{"formula": "a regular In atom (as a self-trapping site) near the interface of amorphous HfO2 on amorphous In3GaZn2O8", "case": "6.2 Å into the amorphous In3GaZn2O8 from interface 2, at a site bonded to 4 O", "xc": "HISS", "remark": "one site in one model; shallow levels aren't counted", "equilibrium charge state over the entire bandgap of amorphous In₃GaZn₂O₈ [e]": 0.00}